Fr<sub>2</sub>AsOF<sub>5</sub> (I4mm), under an applied pressure of 3 GPa
functional: r²SCAN+D3(BJ)
remark: doubtful
directionally averaged hole effective mass (harmonic mean): 1.935 m_e

Au<sub>2</sub>HgSiSSe<sub>3</sub> (Cm)
functional: DFT (LDA)
remark: doubtful
directionally averaged hole effective mass (harmonic mean): 0.443 m_e

KYS<sub>2</sub> (R-3m), same cell size and shape as KLaS<sub>2</sub>
functional: TASK
directionally averaged hole effective mass (harmonic mean): 2.464 m_e

Na3AuTe2 (I4132), on the lattice of Ag3AuTe2
functional: DFT (PBEsol)
remark: doubtful
directionally averaged hole effective mass (harmonic mean): 0.940 m_e

C11H8BrN3O (P-1), at 4 GPa
functional: r²SCAN+D3(BJ)
directionally averaged hole effective mass (harmonic mean): 1.700 m_e

Rb<sub>2</sub>KNF<sub>6</sub> (Fm-3m)
functional: SCAN+rVV10
directionally averaged hole effective mass (harmonic mean): 1.947 m_e

Zr<sub>3</sub>Pt<sub>2</sub>NiSi<sub>3</sub> (P3m1), same cell size and shape as Ti<sub>3</sub>Pt<sub>2</sub>NiSi<sub>3</sub>
functional: TASK
directionally averaged hole effective mass (harmonic mean): 1.280 m_e

ordered Mg<sub>0.25</sub>Hg<sub>0.25</sub>Zn<sub>0.5</sub>S<sub>0.75</sub>Se<sub>0.25</sub> (Cm)
functional: r²SCAN+rVV10
directionally averaged hole effective mass (harmonic mean): 0.387 m_e

calcium indium sulfide (I422)
functional: DFT (r2SCAN)
directionally averaged hole effective mass (harmonic mean): 0.795 m_e

SNAS (Sr<sub>3</sub>Al<sub>3</sub>Si<sub>2</sub>NbO<sub>14</sub>)
functional: DFT (LDA)
remark: doubtful
directionally averaged hole effective mass (harmonic mean): 2.706 m_e

Zn<sub>6</sub>S<sub>2</sub>SeTe<sub>3</sub> (P3m1)
functional: DFT (PBEsol)
directionally averaged hole effective mass (harmonic mean): 0.220 m_e

Ba<sub>3</sub>ZnAs<sub>2</sub>O (P4/mmm)
functional: DFT (r2SCAN)
directionally averaged hole effective mass (harmonic mean): 0.340 m_e

Mg2PbHg4Se7 (R3m)
functional: DFT (r2SCAN)
remark: doubtful: the gap is so narrow that the bands may be inverted
directionally averaged hole effective mass (harmonic mean): 0.124 m_e

elemental sulfur (Cmcm), under an applied pressure of 6 GPa
functional: rev-vdW-DF2
directionally averaged hole effective mass (harmonic mean): 0.319 m_e

SrAg<sub>2</sub>GeS<sub>2</sub>Se<sub>2</sub> (P1), P1 configuration, 56% heteroatomic pairs
functional: DFT (r2SCAN)
directionally averaged hole effective mass (harmonic mean): 0.393 m_e
E − E(C2 ordering): -0.028 meV atom⁻¹

ZnSnAsP (I2<sub>1</sub>2<sub>1</sub>2<sub>1</sub>)
functional: PBEsol+U
directionally averaged hole effective mass (harmonic mean): 0.102 m_e

C6H2B2Cl2O4 (P-1), at 2 GPa
functional: DFT (LDA)
remark: doubtful
directionally averaged hole effective mass (harmonic mean): 1.266 m_e

ordered Al<sub>0.5</sub>In<sub>1.5</sub>Ge<sub>2</sub>O<sub>7</sub> (R-3m)
functional: DFT (r2SCAN)
directionally averaged hole effective mass (harmonic mean): 2.117 m_e

C<sub>4</sub>H<sub>11</sub>NO<sub>2</sub> (P2<sub>1</sub>/c), under an applied pressure of 4.5 GPa
functional: DFT (LDA)
directionally averaged hole effective mass (harmonic mean): 1.495 m_e

NaBiTi2O6 (R3), -2.4% biaxial strain in the (0001) plane
functional: DFT (r2SCAN)
directionally averaged hole effective mass (harmonic mean): 2.221 m_e
strain energy: 15.26 meV atom⁻¹
average in-plane stress (σ<sub>xx</sub> + σ<sub>yy</sub>)/2 (tensile > 0): -8.634 GPa

ordered Hg<sub>0.25</sub>Mg<sub>0.75</sub>S<sub>0.25</sub>Te<sub>0.75</sub> (R3m)
functional: DFT (r2SCAN)
directionally averaged hole effective mass (harmonic mean): 0.257 m_e

barium yttrium niobate (Fm-3m)
functional: DFT (LDA)
remark: doubtful
directionally averaged hole effective mass (harmonic mean): 1.373 m_e

Cu<sub>2</sub>BiAlSe<sub>4</sub> (I-42m), same cell size and shape as Cu<sub>2</sub>TlAlSe<sub>4</sub>
functional: DFT (r2SCAN)
directionally averaged hole effective mass (harmonic mean): 0.504 m_e

Zn2Cd6S7Se (P3m1)
functional: DFT (PBEsol)
directionally averaged hole effective mass (harmonic mean): 0.403 m_e
median energy of optical transitions: 5.416 eV